Computed values

We ran DFT-PBEsol on a neutral missing Se atom (V_Se) in a sheet of ordered In0.5Ga0.5Se0.5Te0.5 (calculated in a cell of 36 atoms) and found that its distance between the outermost atomic planes is 5.508 Å, its average outward relaxation of the first-neighbor shell around the defect is -0.160 Å and its largest displacement of a host atom is 0.259 Å. We ran DFT-r2SCAN on a neutral missing Te atom (V_Te) (site 4 of 4) in a sheet of BiSbSeTe2 (calculated in a cell of 20 atoms) and found that its distance between the outermost atomic planes is 7.544 Å, its average outward relaxation of the first-neighbor shell around the defect is -0.086 Å and its largest displacement of a host atom is 0.262 Å. We ran DFT-PBE on a neutral P-on-Se antisite (3-fold site) in a sheet of AgP2BiSe6 (30-atom cell) and found that its distance between the outermost atomic planes is 3.910 Å and its largest displacement of a host atom is 0.458 Å. We ran DFT-PBE on a (111) film of LuH2 (about 14 Å thick, with Br for the outermost H) and found that its distance between the outermost atomic planes is 15.24 Å and its minimum distance d_min from a substitution site to any atom in the rest of the slab is 2.809 Å. We ran DFT-PBEsol on a slab cut parallel to the (100) plane of MgFeF4 (~10 Å thick ({110} of the parent tetragonal lattice), outermost F replaced by H) and found that its distance between the outermost atomic planes is 9.158 Å and its minimum distance d_min from a substitution site to any atom in the rest of the slab is 1.852 Å. We ran PBE+D3(BJ) on a 2D sheet of trigonal IrAsI (P3m1, #156) (thickness of 2 layers) (remark: doubtful) and found that its distance between the outermost atomic planes is 8.280 Å. We ran DFT-PBEsol on Ta substituting for Hf in a sheet of WHfSTe3 (25% Ta) and found that its distance between the outermost atomic planes is 3.836 Å, its ⟨d⟩ from the doped site to its 2 NNs is 2.397 Å and its relative variation of the area per atom is -0.382 %. When a neutral missing Te atom (V_Te) (next to 3 Sb) in a sheet of SbInSeTe2 (calculated in a cell of 35 atoms) is calculated with DFT-PBEsol, the distance between the outermost atomic planes is 6.752 Å, the average outward relaxation of the first-neighbor shell around the defect is -0.091 Å and the largest displacement of a host atom is 0.176 Å. We ran DFT-PBE on Nb incorporated on the Ta sublattice (Nb_Ta) in a sheet of TaMoSe4 (doped with 16.7% niobium) and found that its distance between the outermost atomic planes is 3.361 Å, its ⟨d⟩ from the doped site to its 6 NNs is 2.597 Å and its relative variation of the area per atom is 0.014 %. We ran DFT-PBE on a neutral missing Ta atom (V_Ta) in a sheet of tantalum diselenide (calculated in a cell of 36 atoms) and found that its distance between the outermost atomic planes is 3.533 Å, its average outward relaxation of the first-neighbor shell around the defect is 0.113 Å and its largest displacement of a host atom is 0.142 Å. We ran DFT-PBEsol on a neutral missing Sb atom (V_Sb) (next to 3 Se and 3 Te) in a sheet of Sb2SeTe2 (calculated in a cell of 35 atoms) and found that its distance between the outermost atomic planes is 7.286 Å, its average outward relaxation of the first-neighbor shell around the defect is 0.104 Å and its largest displacement of a host atom is 0.272 Å. We ran DFT-PBE on a neutral missing Te atom (V_Te) (site 1 of 2) in a sheet of tungsten telluride (calculated in a cell of 36 atoms) and found that its distance between the outermost atomic planes is 4.200 Å, its average outward relaxation of the first-neighbor shell around the defect is 0.089 Å and its largest displacement of a host atom is 0.119 Å. We ran DFT-r2SCAN on a neutral Te-on-Hf antisite in a sheet of Hf2ZrS4Te2 (36-atom cell) and found that its distance between the outermost atomic planes is 3.763 Å, its average outward relaxation of the first-neighbor shell around the defect is 0.090 Å and its largest displacement of a host atom is 0.106 Å. We ran DFT-PBEsol on I incorporated on the S sublattice (I_S) in a sheet of HfSSe (doped with 25% iodine) and found that its distance between the outermost atomic planes is 3.642 Å, its ⟨d⟩ from the doped site to its 3 NNs is 2.959 Å and its relative variation of the area per atom is 0.414 %. We ran DFT (LDA) on a neutral O vacancy in a sheet of CrOCl (24-atom cell) and found that its distance between the outermost atomic planes is 5.007 Å, its average outward relaxation of the first-neighbor shell around the defect is -0.013 Å and its largest displacement of a host atom is 0.081 Å. When a neutral missing Ni atom (V_Ni) in a sheet of nickel gallium sulfide (calculated in a cell of 28 atoms) is calculated with DFT-r2SCAN, the distance between the outermost atomic planes is 8.995 Å, the average outward relaxation of the first-neighbor shell around the defect is 0.005 Å and the largest displacement of a host atom is 0.079 Å. We ran DFT-PBEsol on a neutral Se vacancy in a sheet of TaSn2S5Se (36-atom cell) and found that its distance between the outermost atomic planes is 3.362 Å, its average outward relaxation of the first-neighbor shell around the defect is 0.204 Å and its largest displacement of a host atom is 0.403 Å. We ran DFT-PBEsol on a neutral Sb vacancy (site 2 of 4) in a sheet of Ge2Sb4Se3Te5 (28-atom cell) and found that its distance between the outermost atomic planes is 10.54 Å, its average outward relaxation of the first-neighbor shell around the defect is -0.132 Å and its largest displacement of a host atom is 0.485 Å. When P substituting for O in a sheet of WO2 (7.14% P) is calculated with DFT-r2SCAN, the distance between the outermost atomic planes is 2.996 Å, the ⟨d⟩ from the doped site to its 3 NNs is 2.410 Å and the relative variation of the area per atom is 2.542 %. When As incorporated on the Se sublattice (As_Se) in a sheet of gallium(II) selenide (doped with 25% arsenic) is calculated with DFT-PBE, the distance between the outermost atomic planes is 4.662 Å, the ⟨d⟩ from the doped site to its 3 NNs is 2.426 Å and the relative variation of the area per atom is 4.665 %. We ran DFT-r2SCAN on a neutral Se vacancy (site 1 of 3) in a sheet of PdNb2S3Se3 (27-atom cell) and found that its distance between the outermost atomic planes is 3.581 Å, its average outward relaxation of the first-neighbor shell around the defect is 0.093 Å and its largest displacement of a host atom is 0.197 Å. When substitutional Si (Si_C) in a sheet of carbon (doped with 3.12% silicon) is calculated with DFT-PBE, the distance between the outermost atomic planes is 1.308 Å, the ⟨d⟩ from the doped site to its 3 NNs is 1.769 Å and the relative variation of the area per atom is 1.470 %. We ran DFT-PBEsol on a neutral Se-on-Ge antisite (Se_Ge) (next to 2 S and 1 Se) in a sheet of ordered GeS0.5Se0.5 (calculated in a cell of 32 atoms) and found that its distance between the outermost atomic planes is 2.690 Å, its average outward relaxation of the first-neighbor shell around the defect is 0.101 Å and its largest displacement of a host atom is 0.507 Å. When a neutral Te-on-Cu antisite (Te_Cu) in a sheet of copper(II) telluride (calculated in a cell of 32 atoms) is calculated with DFT-PBEsol, the distance between the outermost atomic planes is 4.705 Å, the average outward relaxation of the first-neighbor shell around the defect is 0.115 Å and the largest displacement of a host atom is 1.372 Å. We ran DFT-PBE on a neutral missing Te atom (V_Te) (next to 3 Bi and 3 Ge) in a sheet of GeBi2Te4 (biaxial strain ε∥ = +3%, cell size 28 atoms) and found that its distance between the outermost atomic planes is 11.00 Å, its average outward relaxation of the first-neighbor shell around the defect is -0.060 Å and its largest displacement of a host atom is 0.332 Å. When a neutral Ge vacancy in a sheet of SnGeC2 (32-atom cell) is calculated with DFT-PBEsol, the distance between the outermost atomic planes is 0.000 Å, the average outward relaxation of the first-neighbor shell around the defect is 0.011 Å and the largest displacement of a host atom is 0.285 Å. We ran DFT-PBE on a neutral missing Ge atom (V_Ge) in a sheet of germanium diselenide (calculated in a cell of 36 atoms) and found that its distance between the outermost atomic planes is 4.911 Å, its average outward relaxation of the first-neighbor shell around the defect is 0.242 Å and its largest displacement of a host atom is 1.173 Å. When a neutral missing Sb atom (V_Sb) (next to 3 Se and 3 Te) in a sheet of GeSb2SeTe3 (calculated in a cell of 28 atoms) is calculated with DFT-PBEsol, the distance between the outermost atomic planes is 10.52 Å, the average outward relaxation of the first-neighbor shell around the defect is -0.025 Å and the largest displacement of a host atom is 0.423 Å. We ran PBE+D3(BJ) on a 2D sheet of PbFCl-type calcium hydride bromide (1L) and found that its distance between the outermost atomic planes is 5.324 Å and its lattice parameter along the a axis is 3.785 Å. We ran DFT-PBE on a neutral Sc vacancy (next to 3 Se and 3 Te) in a sheet of BiSc3Se2Te3S (20-atom cell) and found that its distance between the outermost atomic planes is 7.089 Å. When a neutral Te-on-Se antisite (Te_Se) in a sheet of Bi2Te2Se (biaxial strain ε∥ = -1%, cell size 35 atoms) is calculated with DFT-PBEsol, the distance between the outermost atomic planes is 7.398 Å, the average outward relaxation of the first-neighbor shell around the defect is 0.100 Å and the largest displacement of a host atom is 0.103 Å. We ran DFT-PBEsol on Cl incorporated on the Se sublattice (Cl_Se) in a sheet of NbWS3Se (doped with 16.7% chlorine) and found that its distance between the outermost atomic planes is 3.281 Å, its ⟨d⟩ from the doped site to its 3 NNs is 2.485 Å and its relative variation of the area per atom is -0.407 %.